- Ba$_{2}$TiMnO$_{6}$ [No. 123]: DFT-PBE (remark: not the ground state) volume 12.5 Å³ per atom
- NbMo [I41/amd]: DFT (LDA) density of states within about 0.4 eV of the Fermi level 0.655 states/eV per atom, energy relative to the Cmmm order 0.974 meV/atom
- Sn$_{2}$SbNbO$_{6}$ [No. 25]: DFT-PBEsol formation energy -1.52 eV per atom
- Zr$_{3}$Nb$_{2}$Cr$_{3}$N$_{8}$ [No. 6], on the lattice of Ti3Nb2Cr3N8: DFT-HSE06 largest spin moment on one atom 2.216 μB
- YScN$_{2}$ [No. 8]: DFT-PBE energy relative to the C2/m order -3.900 meV/atom
- ZnSnSi$_{2}$O$_{7}$ [No. 5]: DFT (LDA) (remark: doubtful: it includes the strain energy of another functional's geometry) formation energy -2.58 eV per atom
- Cd3ZnTe2Se2 [Amm2], -2.4% uniaxial strain along [001]: HSE06@PBE calculated smallest direct gap 1.232 eV
- ZrSSe [No. 10]: r2SCAN+rVV10 (remark: doubtful: it includes the strain energy of another functional's geometry) formation energy -1.72 eV per atom
- Li$_{3}$Fe$_{3}$NbO$_{8}$ [No. 166], +0.75% uniaxial strain along [0001]: DFT-PBE mean transverse strain -0.089 %
- SnPt$_{3}$SSe$_{7}$ [No. 156], +0.8% biaxial strain in the (0001) plane: PBE+D3(BJ) strain normal to the (0001) plane -1.291 %
- Na$_{2}$TaNbO$_{6}$ [No. 146], +2% biaxial strain in the (0001) plane, other dimensions held: CHGNet 0.3.0 (machine-learned potential) energy relative to the unstrained cell 6.471 meV/atom, mean in-plane stress, positive in tension 3.904 GPa
- GeBi$_{2}$Te$_{4}$ [No. 119]: DFT (LDA) lowest optical phonon at the zone centre (negative if imaginary) -85.44 cm⁻¹